Computed values

We ran r2SCAN on Li<sub>2</sub>SiB<sub>12</sub>C [#46] and found that its magnetic moment is 0.00 Bohr magnetons per atom.
When AgHf<sub>3</sub>Ti<sub>8</sub>S<sub>16</sub> [#164] is calculated with r2SCAN (remark: the magnetic order is undecided), the magnetic moment is 0.00 Bohr magnetons per atom.
When TaMoTe<sub>2</sub>S<sub>2</sub> [#164] is calculated with r2SCAN+rVV10 (remark: the magnetic order is undecided), the magnetic moment is 0.11 Bohr magnetons per atom.
We ran r2SCAN on ZnS<sub>2</sub>O<sub>7</sub> [#14] and found that its magnetic moment is 0.00 Bohr magnetons per atom.
We ran HSE06 on Cs<sub>8</sub>Pb<sub>7</sub>SnO<sub>12</sub> [#6] and found that its magnetic moment is 0.00 Bohr magnetons per atom.
When Be<sub>2</sub>CdGe<sub>5</sub>As<sub>2</sub>Te<sub>2</sub> [#115] is calculated with r2SCAN+rVV10, the magnetic moment is 0.00 Bohr magnetons per atom.
When YPdSb [#186] is calculated with r2SCAN+rVV10, the magnetic moment is 0.00 Bohr magnetons per atom.
When ordered GaSe<sub>0.25</sub>S<sub>0.75</sub> [#164] is calculated with HSE06, the magnetic moment is 0.00 Bohr magnetons per atom.
When Co<sub>8</sub>Ge [#59] is calculated with r2SCAN, the magnetic moment is 1.58 Bohr magnetons per atom.
When BaPdGa<sub>6</sub> [#123] is calculated with r2SCAN+rVV10, the magnetic moment is 0.00 Bohr magnetons per atom.
We ran r2SCAN on GeTa2O6 [P-1] and found that its magnetic moment is 0.00 Bohr magnetons per atom.
When LaYS<sub>3</sub> [#73] is calculated with HSE06, the magnetic moment is 0.00 Bohr magnetons per atom.
When Y<sub>4</sub>TaN<sub>5</sub> [#79] is calculated with r2SCAN+rVV10, the magnetic moment is 0.00 Bohr magnetons per atom.
When TiMoAl<sub>2</sub>Si<sub>2</sub> [#38] is calculated with r2SCAN, the magnetic moment is 0.00 Bohr magnetons per atom.
We ran r2SCAN on VFeRuAl [P4/nmm] (remark: the magnetic order is undecided) and found that its magnetic moment is 0.00 Bohr magnetons per atom.
We ran r2SCAN+rVV10 on CdBe4Te5 [P21] and found that its magnetic moment is 0.00 Bohr magnetons per atom.
We ran r2SCAN on K<sub>2</sub>ZnZrSeS<sub>3</sub> [#8] and found that its magnetic moment is 0.00 Bohr magnetons per atom.
When Hg<sub>32</sub>Be<sub>7</sub>RhSe<sub>40</sub> [#81] is calculated with r2SCAN+rVV10, the magnetic moment is 0.00 Bohr magnetons per atom.
We ran r2SCAN on KNbB2O6 [Cmc21] and found that its magnetic moment is 0.00 Bohr magnetons per atom.
When Ti<sub>16</sub>Cu<sub>11</sub>P<sub>16</sub>Te<sub>8</sub> [#164] is calculated with r2SCAN, the magnetic moment is 0.00 Bohr magnetons per atom.
We ran r2SCAN+rVV10 on (CO2)5(BCl3) [P1] and found that its magnetic moment is 0.00 Bohr magnetons per atom.
When Ni<sub>14</sub>In<sub>7</sub>WTe<sub>14</sub> [#176] is calculated with r2SCAN+rVV10, the magnetic moment is 0.00 Bohr magnetons per atom.
When Ni<sub>9</sub>Pd<sub>2</sub>B<sub>10</sub> [#221] is calculated with r2SCAN, the magnetic moment is 0.00 Bohr magnetons per atom.
When LiBaMgAlSiN<sub>4</sub> [#82] is calculated with r2SCAN, the magnetic moment is 0.00 Bohr magnetons per atom.